Simulation summary

| formula | symmetry | system | functional | remark | substitution energy [eV] |
|---|---|---|---|---|---|
| thortveitite-type In2Ge2O7 | C2/m | Se substituting for In, 1 in 6 | optB88-vdW | doubtful: it includes the strain energy of another functional's geometry | 5.13 |
| Cr3AgO8 | P-1, no. 2 | Cr-site Mo (6-fold site), substituted fraction x = 1/9 | r²SCAN | - | 0.89 |
| AlBAs2 | P-4m2, no. 115 | As-site P (next to 2 Al and 2 B), substituted fraction x = 1/16 | vdW-DF3-opt2 | doubtful: it includes the strain energy of another functional's geometry | -0.38 |
| Ti2Ru3RhAl2 | Pmm2, no. 25 | Ru-site Ni (next to 2 Al, 2 Rh, 4 Ru and 6 Ti), substituted fraction x = 1/12 | GGA-PBEsol | - | 0.38 |